Calculated properties

[r2SCAN meta-GGA] Hf3RuOs2 (P4/mmm): net moment = 0.00 μB/atom
[r2SCAN meta-GGA] Be4Si2PN7 (C2): volume = 8.1 Å³/atom
[AMSET without the carriers' screening of phonons (r²SCAN's bands fitted to HSE06's, with spin-orbit coupling)] ilmenite-type CuVO3 (R-3): share of polar phonons in the pure crystal's scattering of holes at 600 K = 76 %, ratio of the best axis's peak power factor with holes at 600 K by AMSET to the worst axis's at that doping = 1.5, peak power factor with holes at 600 K by AMSET along the best axis = 10.3 μW/(cm K²), conductivity with 10¹⁹ holes per cm³ at 600 K by AMSET = 2 S/cm, mobility with 10¹⁹ holes per cm³ at 600 K by AMSET = 1 cm²/(V s)
[r2SCAN meta-GGA] KOCN (R3m): energy of formation = -1.07 eV/atom
[r2SCAN meta-GGA] WIrGa (F-43m): shear modulus = 86 GPa, Young's modulus = 231 GPa
[r2SCAN meta-GGA] Sn5Sb6 (R-3m): volume = 29.2 Å³/atom
[r2SCAN meta-GGA] KLiLaTaO5 (P4/nmm): shear modulus = 29 GPa, Young's modulus = 77 GPa
[r²SCAN+rVV10] Cu3Cd6In3Sn2S14 (P1): shear modulus = 18 GPa, Young's modulus = 50 GPa
[r2SCAN meta-GGA] TlRaO3 (Pm-3m): volume = 16.3 Å³/atom
[r2SCAN meta-GGA] Ta6PtAl (Pm-3): net moment = 0.00 μB/atom
[r²SCAN+rVV10] ThMg4As4 (R-3m): bulk modulus = 67 GPa
[r2SCAN meta-GGA] CaTa2O6 (Pbcn): bulk modulus = 115 GPa